First-principles data

crystal	space group	system	functional	remark	result
wurtzite GaN	P63mc	Ge migration by the vacancy mechanism, path: the lowest for long-range travel within one plane, on Ga's site, paired with a vacancy of Ga, charge -2	DFT (r2SCAN)	a rival form or path lies close; not checked against measurements	pressure derivative of the migration barrier, dE_m/dP -3.8 Å^3; strain derivative of the migration barrier for biaxial strain in the (001) plane (tensile positive) 79 meV/%; minimum strain derivative of the migration barrier over orientations, uniaxial stress along [100] (tensile strain positive) -26 meV/%; (∂Em/∂ε)_max over orientations, uniaxial stress along [100], tension positive 132 meV/%
cubic In2O3	-	diffusion of the Cl_{O}-Vac_{O} complex, path: the lowest for long-range travel, charge +3	hybrid DFT (HSE06)	a rival form or path lies close; not checked against measurements	pressure derivative of the migration barrier, dE_m/dP 6.5 Å^3; lowest slope of migration energy vs. tensile biaxial strain in the (001) plane among hop orientations -116 meV/%; rate of change of the diffusion barrier with equibiaxial tensile strain in the (001) plane, highest value over orientations -40 meV/%; minimum strain derivative of the migration barrier over orientations, uniaxial stress along [110] (tensile strain positive) -120 meV/%; (∂Em/∂ε)_max over orientations, uniaxial stress along [110], tension positive 82 meV/%
4H-CSi	P6_3mc	interstitial H (H_{i}) diffusion, path: the lowest for long-range travel within one plane, charge -1	hybrid DFT (HSE06)	a rival form or path lies close; not checked against measurements	pressure derivative of the migration barrier, dE_m/dP 2.6 Å^3; strain derivative of the migration barrier for biaxial strain in the (001) plane (tensile positive) -58 meV/%; minimum strain derivative of the migration barrier over orientations, uniaxial stress along [100] (tensile strain positive) -43 meV/%; (∂Em/∂ε)_max over orientations, uniaxial stress along [100], tension positive -13 meV/%
Cu	Fm-3m	interstitial F (F_{i}) diffusion, path: the lowest for long-range travel	DFT (PBEsol)	this method missed its lab check	pressure derivative of the migration barrier, dE_m/dP 0.0 Å^3; lowest slope of migration energy vs. tensile biaxial strain in the (111) plane among hop orientations -78 meV/%; rate of change of the diffusion barrier with equibiaxial tensile strain in the (111) plane, highest value over orientations 25 meV/%; strain sensitivity of the diffusion (migration) barrier, ∂Em/∂ε, uniaxial stress along [100], tension positive 0 meV/%